Simulation summary

Task: estimate the GAM result for a hafnium substitutional on titanium (Hf(Ti)) in Ti3Zn3N in Fd-3m (1 in 12).
Answer: density of states N(E) averaged over approximately EF ± 0.4 eV 0.723 states/eV per atom